Relaxed structures from a DFT study of an adlayer of Me-amd on Al/Ru-terminated RuAl(110)

They can include metastable forms and reference structures, such as a clean host or a free molecule. Learned potentials proposed many of the starting structures, and made any amorphous part.

A slab (56 Al, 28 C, 63 H, 14 N and 56 Ru atoms), relaxed in rev-vdW-DF2 with the first 56 atoms held:
217
Lattice="14.6617 0 0 -4.8872 12.0953 0 0 0 25" pbc="T T F"
Al 3.665 0 6
Al 10.996 0 6
Ru 1.222 0.864 6
Ru 8.553 0.864 6
Al 6.109 1.728 6
Al 13.44 1.728 6
Ru 3.665 2.592 6
Ru 10.996 2.592 6
Al 1.222 3.456 6
Al 8.553 3.456 6
Ru -1.222 4.32 6
Ru 6.109 4.32 6
Al 3.665 5.184 6
Al 10.996 5.184 6
Ru 1.222 6.048 6
Ru 8.553 6.048 6
Al -1.222 6.912 6
Al 6.109 6.912 6
Ru 3.665 7.776 6
Ru 10.996 7.776 6
Al 1.222 8.639 6
Al 8.553 8.639 6
Ru -1.222 9.503 6
Ru 6.109 9.503 6
Al -3.665 10.367 6
Al 3.665 10.367 6
Ru 1.222 11.231 6
Ru 8.553 11.231 6
Al 0 0 8.116
Al 7.331 0 8.116
Ru 4.887 0.864 8.116
Ru 12.218 0.864 8.116
Al 2.444 1.728 8.116
Al 9.774 1.728 8.116
Ru 0 2.592 8.116
Ru 7.331 2.592 8.116
Al 4.887 3.456 8.116
Al 12.218 3.456 8.116
Ru 2.444 4.32 8.116
Ru 9.774 4.32 8.116
Al 0 5.184 8.116
Al 7.331 5.184 8.116
Ru -2.444 6.048 8.116
Ru 4.887 6.048 8.116
Al 2.444 6.912 8.116
Al 9.774 6.912 8.116
Ru 0 7.776 8.116
Ru 7.331 7.776 8.116
Al -2.444 8.639 8.116
Al 4.887 8.639 8.116
Ru 2.444 9.503 8.116
Ru 9.774 9.503 8.116
Al 0 10.367 8.116
Al 7.331 10.367 8.116
Ru -2.444 11.231 8.116
Ru 4.887 11.231 8.116
Al 10.959 0.003 10.179
Ru 1.254 0.87 10.235
Ru 8.535 0.887 10.181
Al 13.484 1.764 10.203
Ru 3.657 2.57 10.223
Ru 11.015 2.614 10.214
Ru 6.107 4.313 10.193
Al 3.639 5.178 10.156
Ru 1.186 6.025 10.238
Ru 8.556 6.024 10.17
Al -1.222 6.921 10.242
Al 6.125 6.93 10.193
Ru 10.987 7.781 10.19
Al 1.225 8.629 10.227
Al 8.51 8.614 10.199
Ru -1.23 9.505 10.183
Al -3.668 10.382 10.189
Al 3.685 10.383 10.226
Ru 1.232 11.221 10.196
Ru 8.505 11.217 10.241
Al -1.206 12.093 10.245
Al 6.098 1.723 10.263
Al 1.208 3.447 10.287
Al 8.564 3.457 10.268
Ru -1.205 4.356 10.323
Al 11.002 5.182 10.253
Ru 3.692 7.794 10.252
Ru 6.119 9.525 10.296
Al 7.318 0.073 12.225
Ru 12.278 0.757 12.199
Al 9.806 1.736 12.189
Al 4.935 3.337 12.235
Al 7.33 5.173 12.212
Ru 4.856 5.999 12.203
Al 2.351 6.934 12.23
Al 9.713 6.876 12.191
Al -2.501 8.719 12.237
Ru 9.709 9.491 12.217
Al 0.047 10.312 12.216
Al -4.846 12.04 12.219
Al 12.207 3.562 12.314
Ru 2.505 9.556 12.319
Ru 4.833 0.757 12.445
Al 2.421 1.704 12.386
Ru 2.528 4.344 12.354
Ru -2.46 6.199 12.387
Ru 7.292 7.71 12.413
Ru -0.066 7.789 12.4
Ru -2.399 11.218 12.386
Ru 4.849 11.307 12.392
Ru 0.007 2.543 12.485
Ru 7.389 2.637 12.464
Ru 9.753 4.299 12.486
Al 0.053 5.187 12.538
Al 4.918 8.675 12.458
Al 7.303 10.293 12.801
H 12.438 1.049 14.051
N 13.125 3.074 14.128
N 1.334 2.095 14.305
H 3.654 6.952 14.27
N -2.689 7.192 14.308
N 4.035 8.98 14.279
N 2.778 3.913 14.403
N 4.868 0.101 14.461
H 0.129 0.392 14.499
N 7.468 3.006 14.549
H 6.437 5.722 14.534
N 7.274 7.628 14.524
N -0.514 8.028 14.457
H 10.169 8.296 14.46
N -2.148 11.245 14.461
N 4.611 11.213 14.486
C 12.256 2.019 14.62
H 11.198 2.284 14.557
N 9.6 3.988 14.588
N -0.182 4.876 14.555
H 4.464 5.116 14.555
H 9.976 6.547 14.584
H 1.353 8.918 14.632
H 6.87 0.694 14.727
H 9.505 1.192 14.686
H 5.412 2.656 14.739
H -4.127 10.582 14.691
N 7.678 9.897 14.765
H 1.721 11.046 14.768
H 11.419 4.965 14.9
H 1.252 6.311 14.948
C 10.633 7.374 14.877
C 2.126 2.943 15.019
C -0.951 3.922 15.025
C -1.656 7.674 15.048
C 3.825 7.746 15.013
C 0.632 1.124 15.137
H -2.886 9.429 15.124
C 4.264 10.08 15.058
C -1.077 11.682 15.127
C 1.294 12.017 15.084
C 8.543 3.448 15.218
C 3.692 4.697 15.216
C 7.064 6.346 15.185
C -3.154 10.481 15.188
H 7.981 11.896 15.152
C 9.567 0.308 15.327
H 8.015 5.809 15.335
C 0.492 8.699 15.277
C 7.576 8.664 15.295
C 6.267 2.903 15.378
C 10.641 4.474 15.491
C 0.599 5.633 15.507
H 4.713 7.448 15.596
H 12.477 1.704 15.652
H 3.177 5.53 15.719
H 2.952 7.773 15.686
H 0.109 9.649 15.668
C 7.944 10.965 15.709
H 1.303 0.578 15.803
H -0.145 1.598 15.755
H 10.507 0.359 15.904
H 6.086 3.857 15.897
H 8.725 0.371 16.036
H 4.19 4.106 15.991
H 10.608 7.453 15.976
H 11.091 3.66 16.073
H 1.225 4.976 16.122
H 0.846 8.099 16.136
H 6.317 2.121 16.155
H 10.248 5.197 16.23
H -0.019 6.218 16.198
H 6.544 6.432 16.157
H 8.913 10.863 16.231
H 1.289 12.034 16.189
H -3.264 10.74 16.257
C 2.357 2.73 16.508
C -1.111 3.803 16.524
H 7.159 11.056 16.484
C -1.813 7.759 16.562
C 4.102 9.955 16.555
H 3.317 2.213 16.666
C 8.567 3.349 16.734
C -1.066 11.661 16.651
C 7.856 8.476 16.775
H 3.037 9.84 16.826
H 12.908 2.982 16.851
H -1.532 4.739 16.924
H -2.302 6.848 16.939
H -2.428 8.61 16.89
H 4.621 9.061 16.931
H 4.556 0.275 17.047
H 1.576 2.136 16.988
H -0.129 3.676 17.001
H 2.421 3.684 17.045
H 8.091 7.437 17.023
H -2.045 11.961 17.046
H 7.851 2.613 17.108
H 9.561 3.054 17.095
H -0.846 7.857 17.066
H 8.713 9.091 17.081
H -0.842 10.671 17.08
H 4.497 10.822 17.092
H 8.328 4.316 17.212
H 7.001 8.792 17.398

A slab (56 Al, 28 C, 63 H, 14 N and 56 Ru atoms), relaxed in rev-vdW-DF2 with the first 56 atoms held:
217
Lattice="14.6617 0 0 -4.8872 12.0953 0 0 0 25" pbc="T T F"
Al 3.665 0 6
Al 10.996 0 6
Ru 1.222 0.864 6
Ru 8.553 0.864 6
Al 6.109 1.728 6
Al 13.44 1.728 6
Ru 3.665 2.592 6
Ru 10.996 2.592 6
Al 1.222 3.456 6
Al 8.553 3.456 6
Ru -1.222 4.32 6
Ru 6.109 4.32 6
Al 3.665 5.184 6
Al 10.996 5.184 6
Ru 1.222 6.048 6
Ru 8.553 6.048 6
Al -1.222 6.912 6
Al 6.109 6.912 6
Ru 3.665 7.776 6
Ru 10.996 7.776 6
Al 1.222 8.639 6
Al 8.553 8.639 6
Ru -1.222 9.503 6
Ru 6.109 9.503 6
Al -3.665 10.367 6
Al 3.665 10.367 6
Ru 1.222 11.231 6
Ru 8.553 11.231 6
Al 0 0 8.116
Al 7.331 0 8.116
Ru 4.887 0.864 8.116
Ru 12.218 0.864 8.116
Al 2.444 1.728 8.116
Al 9.774 1.728 8.116
Ru 0 2.592 8.116
Ru 7.331 2.592 8.116
Al 4.887 3.456 8.116
Al 12.218 3.456 8.116
Ru 2.444 4.32 8.116
Ru 9.774 4.32 8.116
Al 0 5.184 8.116
Al 7.331 5.184 8.116
Ru -2.444 6.048 8.116
Ru 4.887 6.048 8.116
Al 2.444 6.912 8.116
Al 9.774 6.912 8.116
Ru 0 7.776 8.116
Ru 7.331 7.776 8.116
Al -2.444 8.639 8.116
Al 4.887 8.639 8.116
Ru 2.444 9.503 8.116
Ru 9.774 9.503 8.116
Al 0 10.367 8.116
Al 7.331 10.367 8.116
Ru -2.444 11.231 8.116
Ru 4.887 11.231 8.116
Ru 1.247 0.863 10.182
Ru 8.546 0.86 10.185
Al 6.102 1.728 10.231
Al 13.482 1.743 10.194
Ru 3.662 2.594 10.207
Ru 11.001 2.589 10.177
Ru -1.224 4.32 10.181
Al 3.639 5.161 10.196
Al 10.952 5.164 10.17
Ru 8.504 6.033 10.207
Ru 1.224 6.053 10.18
Al -1.218 6.919 10.167
Al 6.124 6.943 10.2
Ru 11.002 7.776 10.234
Ru 6.107 9.519 10.239
Ru 8.552 11.222 10.235
Al 6.104 12.09 10.162
Al 1.229 3.456 10.282
Al 8.559 3.46 10.273
Ru 6.146 4.337 10.271
Ru 3.683 7.787 10.25
Al 8.554 8.65 10.274
Al 1.247 8.656 10.266
Ru -1.211 9.505 10.258
Al -3.662 10.351 10.272
Al 3.65 10.357 10.27
Ru 1.189 11.216 10.265
Al -1.216 12.09 10.253
Al 0.058 0.05 12.175
Ru 12.191 0.905 12.203
Al 9.748 1.778 12.223
Al 12.234 3.426 12.232
Al 4.823 3.51 12.233
Al -0.004 5.182 12.214
Ru 12.208 5.971 12.189
Ru 4.874 6.062 12.229
Al 2.398 6.889 12.232
Al 9.666 6.9 12.164
Al 2.499 12.055 12.217
Al 2.432 1.696 12.251
Ru -0.041 7.719 12.327
Al -2.46 8.585 12.34
Ru 4.968 11.311 12.348
Ru 4.91 0.968 12.431
Ru 7.286 2.483 12.398
Ru 9.842 4.328 12.439
Ru 7.296 7.821 12.438
Al 4.875 8.688 12.389
Al 7.408 10.4 12.357
Ru -2.441 11.192 12.44
Ru 0.005 2.608 12.458
Ru 2.374 4.324 12.521
Al 7.377 5.165 12.534
Ru 9.807 9.496 12.472
Al 0.024 10.393 12.457
Ru 2.444 9.495 12.561
H 10.833 6.551 14.051
H 13.979 0.233 14.241
N -3.475 8.62 14.15
N 8.604 10.288 14.194
H 3.752 7.062 14.318
N 3.966 9.097 14.276
N 0.935 9.882 14.306
N 4.965 1.596 14.447
H 5.305 5.131 14.417
N -0.151 7.835 14.395
N 5.171 11.069 14.408
H 11.493 0.468 14.545
N 7.261 1.924 14.45
N -0.011 2.91 14.549
N 9.627 4.511 14.544
N 7.351 4.883 14.506
H -1.46 6.225 14.511
N 7.364 8.358 14.477
N -2.39 10.626 14.502
H 1.759 11.775 14.506
H 9.342 2.013 14.63
H 12.749 2.066 14.646
N 1.863 4.309 14.617
H 2.878 1.784 14.706
H 11.7 4.476 14.739
H 3.801 3.267 14.806
C 10.728 7.383 14.78
H 5.877 7.014 14.886
C 9.161 11.443 14.897
H 3.533 5.475 14.953
C 3.513 7.911 14.983
C 0.431 8.829 15.034
C 8.077 9.333 15.009
C -2.967 9.552 15.005
C 4.542 10.084 15.026
H -1.01 12.078 14.972
C 6.126 1.739 15.12
C 3.815 2.211 15.082
C 6.062 4.771 15.146
C -0.709 6.718 15.149
H 9.666 7.421 15.075
H 2.428 7.892 15.135
C 1.479 10.939 15.148
C 8.474 1.679 15.207
C 0.901 3.607 15.235
C 8.48 4.69 15.2
H -4.445 11.315 15.168
C 6.029 11.92 15.227
C 13.518 2.431 15.338
H 8.571 0.599 15.387
H 5.813 3.728 15.363
C 10.814 4.293 15.358
H 0.067 5.965 15.363
C 6.635 7.56 15.436
C 2.699 5.087 15.525
C -1.795 11.517 15.476
H 11.343 7.084 15.639
H 10.864 3.245 15.709
H 2.376 10.62 15.688
H 6.722 11.32 15.826
H 8.588 11.707 15.796
H 2.34 0.126 15.882
H 10.372 0.476 15.93
H 13.077 3.238 15.946
H 7.297 6.846 15.944
H 4.019 7.724 15.943
H 0.746 11.297 15.883
H 13.784 1.608 16.024
H 2.146 5.935 15.97
H 5.925 5.348 16.074
H -1.192 7.018 16.095
H 3.81 2.136 16.186
H 8.5 2.195 16.18
H 10.877 4.949 16.246
H 6.146 8.169 16.211
H -1.345 10.986 16.33
H 3.118 4.503 16.362
C 0.587 8.823 16.541
C -3.049 9.349 16.505
C 8.279 9.379 16.51
C 4.48 10.096 16.541
C 6.152 1.585 16.636
C 8.479 4.731 16.716
C 0.864 3.614 16.756
H 10.832 8.638 16.778
H 1.604 9.117 16.829
H 9.123 10.011 16.789
H 6.93 0.867 16.93
H 8.462 8.367 16.898
H -2.102 8.966 16.916
H 3.747 9.392 16.945
H 4.214 11.105 16.895
H 5.199 1.205 17.019
H 0.399 7.832 16.965
H -0.087 9.542 17.035
H 5.45 9.859 17.005
H -3.26 10.298 17.017
H 7.466 4.691 17.128
H 8.949 5.666 17.071
H 7.398 9.761 17.05
H 6.375 2.531 17.157
H 0.117 2.934 17.166
H 1.84 3.308 17.162
H 9.057 3.906 17.155
H 0.66 4.621 17.157

A slab (56 Al and 56 Ru atoms), relaxed in rev-vdW-DF2 with the first 56 atoms held:
112
Lattice="14.6617 0 0 -4.8872 12.0953 0 0 0 25" pbc="T T F"
Al 3.665 0 6
Al 10.996 0 6
Ru 1.222 0.864 6
Ru 8.553 0.864 6
Al 6.109 1.728 6
Al 13.44 1.728 6
Ru 3.665 2.592 6
Ru 10.996 2.592 6
Al 1.222 3.456 6
Al 8.553 3.456 6
Ru -1.222 4.32 6
Ru 6.109 4.32 6
Al 3.665 5.184 6
Al 10.996 5.184 6
Ru 1.222 6.048 6
Ru 8.553 6.048 6
Al -1.222 6.912 6
Al 6.109 6.912 6
Ru 3.665 7.776 6
Ru 10.996 7.776 6
Al 1.222 8.639 6
Al 8.553 8.639 6
Ru -1.222 9.503 6
Ru 6.109 9.503 6
Al -3.665 10.367 6
Al 3.665 10.367 6
Ru 1.222 11.231 6
Ru 8.553 11.231 6
Al 0 0 8.116
Al 7.331 0 8.116
Ru 4.887 0.864 8.116
Ru 12.218 0.864 8.116
Al 2.444 1.728 8.116
Al 9.774 1.728 8.116
Ru 0 2.592 8.116
Ru 7.331 2.592 8.116
Al 4.887 3.456 8.116
Al 12.218 3.456 8.116
Ru 2.444 4.32 8.116
Ru 9.774 4.32 8.116
Al 0 5.184 8.116
Al 7.331 5.184 8.116
Ru -2.444 6.048 8.116
Ru 4.887 6.048 8.116
Al 2.444 6.912 8.116
Al 9.774 6.912 8.116
Ru 0 7.776 8.116
Ru 7.331 7.776 8.116
Al -2.444 8.639 8.116
Al 4.887 8.639 8.116
Ru 2.444 9.503 8.116
Ru 9.774 9.503 8.116
Al 0 10.367 8.116
Al 7.331 10.367 8.116
Ru -2.444 11.231 8.116
Ru 4.887 11.231 8.116
Al 3.666 -0.001 10.206
Al 10.995 0 10.208
Ru 1.222 0.864 10.211
Ru 8.552 0.863 10.21
Al 6.109 1.728 10.208
Al 13.441 1.728 10.206
Ru 3.666 2.592 10.211
Ru 10.997 2.591 10.21
Al 1.222 3.456 10.208
Al 8.553 3.455 10.207
Ru -1.222 4.32 10.21
Ru 6.109 4.32 10.211
Al 3.665 5.185 10.207
Al 10.996 5.183 10.208
Ru 1.222 6.049 10.211
Ru 8.552 6.047 10.211
Al -1.222 6.912 10.206
Al 6.108 6.912 10.207
Ru 3.664 7.776 10.209
Ru 10.996 7.776 10.21
Al 1.222 8.641 10.208
Al 8.552 8.64 10.206
Ru -1.222 9.503 10.21
Ru 6.109 9.504 10.209
Al -3.666 10.367 10.209
Al 3.665 10.368 10.204
Ru 1.223 11.232 10.21
Ru 8.552 11.232 10.211
Al 7.328 0.002 12.339
Ru 4.883 0.863 12.302
Ru 12.219 0.868 12.301
Al 2.441 1.733 12.335
Al 9.773 1.725 12.333
Ru -0.004 2.591 12.302
Ru 7.332 2.594 12.303
Al 4.889 3.454 12.337
Al 12.215 3.46 12.333
Ru 2.446 4.324 12.303
Ru 9.771 4.317 12.303
Al 0.003 5.182 12.334
Al 7.329 5.186 12.337
Ru 4.885 6.046 12.303
Ru -2.44 6.051 12.302
Al 2.443 6.917 12.338
Al 9.777 6.907 12.335
Ru -0.004 7.776 12.301
Ru 7.334 7.777 12.303
Al -2.448 8.644 12.334
Al 4.891 8.635 12.331
Ru 2.45 9.505 12.302
Ru 9.768 9.501 12.302
Al 0.004 10.367 12.331
Al 7.325 10.371 12.337
Ru -2.44 11.235 12.302
Ru 4.883 11.227 12.302
Al -4.885 12.092 12.335
